Simulation summary

Q: What does ωB97M-V without VV10//ωB97X-D3(BJ) give for gaseous AlH2(NHMe) (name: dihydrido(methylamido)aluminium)?
A: The μ is 1.15 D.

Q: What does scalar-relativistic r²SCAN give for an isolated neutral Rb–La atom pair (lowest electronic state found, positive if the La end is positive)?
A: The net electric dipole at a pair distance of 2.4 Å is -3.02 D, the net electric dipole at a pair distance of 2.6 Å is -3.79 D, the net electric dipole at a pair distance of 2.8 Å is -4.45 D, the net electric dipole at a pair distance of 3 Å is -4.94 D and the net electric dipole at a pair distance of 3.25 Å is -5.43 D.

Q: What does scalar-relativistic r²SCAN give for an isolated pair of neutral Cl and Mn atoms (lowest electronic state found, positive if the Mn end is positive)?
A: The net electric dipole at a pair distance of 1.1 Å is 0.98 D, the net electric dipole at a pair distance of 1.2 Å is 1.47 D, the net electric dipole at a pair distance of 1.3 Å is 1.67 D, the net electric dipole at a pair distance of 1.4 Å is 1.80 D, the net electric dipole at a pair distance of 1.5 Å is 1.92 D and the net electric dipole at a pair distance of 1.6 Å is 2.06 D.

Task: estimate the ωB97M-V without VV10//ωB97X-D3(BJ) result for gaseous SiH2Cl2 (name: dichlorosilane (DCS)).
Answer: μ 1.17 D and isotropic static electronic polarizability 8.01 Å3

Q: What does ωB97M-V without VV10//ωB97X-D3(BJ) give for gaseous Ir(MeCp)(C4H6) (name: (butadiene)(methylcyclopentadienyl)iridium)?
A: The μ is 1.55 D.

Q: What does ωB97X-D3(BJ) give for gaseous Mo(OB(OSiH3)2)Cl4?
A: The dipole moment μ is 2.48 D.

Task: estimate the ωB97M-V without VV10//ωB97X-D3(BJ) result for gaseous SiCl (name: chlorosilylidyne radical).
Answer: μ 0.89 D

Task: estimate the scalar-relativistic r²SCAN result for an isolated neutral Y–Te atom pair (lowest electronic state found, positive if the Te end is positive).
Answer: net electric dipole at a pair distance of 1.4 Å -1.10 D, net electric dipole at a pair distance of 1.5 Å 0.73 D, net electric dipole at a pair distance of 1.6 Å -1.02 D, net electric dipole at a pair distance of 1.8 Å -2.78 D, net electric dipole at a pair distance of 2 Å -4.26 D and net electric dipole at a pair distance of 2.2 Å -5.08 D

Task: estimate the ωB97M-V without VV10//ωB97X-D3(BJ) result for gaseous GaBr3(PMe3) (name: tribromo(trimethylphosphine)gallium).
Answer: μ 7.96 D

Q: What does ωB97X-D3(BJ) give for gaseous MoH(OH)Cl4?
A: The dipole moment μ is 0.21 D.

Task: estimate the ωB97M-V without VV10//ωB97X-D3(BJ) result for gaseous RuF(NH2) (name: amidofluororuthenium).
Answer: μ 3.13 D

Q: What does ωB97M-V without VV10//ωB97X-D3(BJ) give for gaseous Mg(allyl)2 (name: bis(allyl)magnesium)?
A: The μ is 0.63 D.

Task: estimate the PBE0-D3(BJ) result for gaseous [Mg(CF3)2]2 (remark: a species has a lower, rearranged form).
Answer: electric dipole moment 0.08 D, HOMO energy level -8.08 eV, computed H-L gap 6.55 eV, E$_{ZPE}$ 136.7 kJ mol⁻¹, standard entropy S° at 298 K 638 J/(mol K) and harmonic IR peak position of the most intense band 1020 cm⁻¹

Task: estimate the scalar-relativistic r²SCAN result for an isolated neutral B–Tc atom pair (lowest electronic state found, positive if the Tc end is positive).
Answer: net electric dipole at a pair distance of 0.9 Å 0.86 D, net electric dipole at a pair distance of 1 Å 2.71 D, net electric dipole at a pair distance of 1.1 Å 2.78 D, net electric dipole at a pair distance of 1.2 Å 3.34 D, net electric dipole at a pair distance of 1.3 Å 3.66 D and net electric dipole at a pair distance of 1.4 Å 3.81 D

Task: estimate the ωB97M-V without VV10//ωB97X-D3(BJ) result for gaseous TiCpF (name: (cyclopentadienyl)fluorotitanium).
Answer: μ 2.62 D

Q: What does PBE0-D3(BJ) give for gaseous Ge(CH2tBu)Cl3?
A: The electric dipole moment is 3.44 D, the HOMO energy level is -8.69 eV, the computed H-L gap is 7.40 eV, the E$_{ZPE}$ is 405.5 kJ mol⁻¹, the standard entropy S° at 298 K is 475 J/(mol K) and the harmonic IR peak position of the most intense band is 426 cm⁻¹.

Task: estimate the PBE0-D3(BJ) result for gaseous B(CF3)3.
Answer: electric dipole moment 0.01 D, HOMO energy level -10.88 eV, computed H-L gap 6.81 eV, E$_{ZPE}$ 124.0 kJ mol⁻¹, standard entropy S° at 298 K 458 J/(mol K) and harmonic IR peak position of the most intense band 1159 cm⁻¹

Task: estimate the scalar-relativistic r²SCAN result for an isolated neutral Mg–Pd atom pair (lowest electronic state found, positive if the Pd end is positive).
Answer: net electric dipole at a pair distance of 0.2 Å -1.88 D, net electric dipole at a pair distance of 0.25 Å -2.72 D, net electric dipole at a pair distance of 0.3 Å -3.34 D, net electric dipole at a pair distance of 0.35 Å -4.00 D, net electric dipole at a pair distance of 0.4 Å -0.34 D and net electric dipole at a pair distance of 0.45 Å 0.77 D

Task: estimate the rev-vdW-DF2 result for gaseous Zn2Cl4, the dimer of ZnCl2 (from the crystal with space group P21/c, 12 formula units per primitive cell).
Answer: dipole moment μ 0.00 D and harmonic frequency of the softest vibrational mode 25 cm⁻¹

Q: What does ωB97M-V without VV10//ωB97X-D3(BJ) give for gaseous CrCl3 (name: chromium trichloride)?
A: The μ is 0.81 D.

Task: estimate the PBE0-D3(BJ) result for gaseous InMe3(thf) (thf: tetrahydrofuran).
Answer: electric dipole moment 3.65 D, HOMO energy level -6.49 eV, computed H-L gap 6.10 eV, E$_{ZPE}$ 589.5 kJ mol⁻¹, standard entropy S° at 298 K 519 J/(mol K) and harmonic IR peak position of the most intense band 698 cm⁻¹

Task: estimate the rev-vdW-DF2 result for gaseous Ti(C9H7)(NMe2)Cl2 (C9H7 has SMILES c1cc[c-]2cccc2c1) (from the crystal with space group P212121, 4 formula units per primitive cell).
Answer: dipole moment μ 3.74 D, Ti-Cl bond length (avg.) 2.264 Å, Ti-N bond length (avg.) 1.891 Å and Ti-C bond length (avg.) 2.393 Å

Task: estimate the ωB97M-V without VV10//ωB97X-D3(BJ) result for gaseous CFBr3 (name: tribromofluoromethane).
Answer: μ 0.57 D and isotropic static electronic polarizability 11.7 Å3

Task: estimate the ωB97M-V without VV10//ωB97X-D3(BJ) result for gaseous Mo(PF3)4 (name: tetrakis(trifluorophosphine)molybdenum).
Answer: μ 3.81 D

Task: estimate the PBE0-D3(BJ) result for gaseous Sc(SMe)3.
Answer: electric dipole moment 1.82 D, HOMO energy level -6.93 eV, computed H-L gap 4.89 eV, E$_{ZPE}$ 305.2 kJ mol⁻¹, standard entropy S° at 298 K 484 J/(mol K) and harmonic IR peak position of the most intense band 445 cm⁻¹

Task: estimate the ωB97M-V without VV10//ωB97X-D3(BJ) result for gaseous RuCl3 (name: ruthenium trichloride).
Answer: μ 0.60 D

Task: estimate the ωB97M-V without VV10//ωB97X-D3(BJ) result for gaseous GaMe2(OH) (name: hydroxodimethylgallium).
Answer: μ 1.92 D

Task: estimate the scalar-relativistic r²SCAN result for an isolated neutral Ca–Cs atom pair (lowest electronic state found, positive if the Cs end is positive).
Answer: net electric dipole at a pair distance of 1.2 Å 1.06 D, net electric dipole at a pair distance of 1.3 Å -0.43 D, net electric dipole at a pair distance of 1.4 Å -0.29 D, net electric dipole at a pair distance of 1.5 Å -0.69 D, net electric dipole at a pair distance of 1.6 Å -0.03 D and net electric dipole at a pair distance of 1.8 Å 0.97 D

Task: estimate the scalar-relativistic r²SCAN result for an isolated neutral K–Fe atom pair (lowest electronic state found, positive if the Fe end is positive).
Answer: net electric dipole at a pair distance of 1.1 Å 1.63 D, net electric dipole at a pair distance of 1.2 Å 1.11 D, net electric dipole at a pair distance of 1.3 Å 0.39 D, net electric dipole at a pair distance of 1.4 Å -0.44 D, net electric dipole at a pair distance of 1.5 Å -1.36 D and net electric dipole at a pair distance of 1.6 Å -2.40 D

Task: estimate the scalar-relativistic r²SCAN result for an isolated pair of neutral Ge and Nb atoms (lowest electronic state found, positive if the Nb end is positive).
Answer: net electric dipole at a pair distance of 0.7 Å 4.21 D, net electric dipole at a pair distance of 0.8 Å 4.46 D, net electric dipole at a pair distance of 0.9 Å 4.43 D, net electric dipole at a pair distance of 1 Å 4.18 D, net electric dipole at a pair distance of 1.1 Å 3.85 D and net electric dipole at a pair distance of 1.2 Å 1.83 D

Task: estimate the PBE0-D3(BJ) result for gaseous Sn(GeH3)Cl3.
Answer: electric dipole moment 4.04 D, HOMO energy level -8.60 eV, computed H-L gap 6.30 eV, E$_{ZPE}$ 70.8 kJ mol⁻¹, standard entropy S° at 298 K 414 J/(mol K) and harmonic IR peak position of the most intense band 753 cm⁻¹

Q: What does PBE0-D3(BJ) give for gaseous GaMe3(C2H4)?
A: The electric dipole moment is 1.54 D, the HOMO energy level is -7.15 eV, the computed H-L gap is 6.46 eV, the E$_{ZPE}$ is 420.2 kJ mol⁻¹, the standard entropy S° at 298 K is 450 J/(mol K) and the harmonic IR peak position of the most intense band is 1007 cm⁻¹.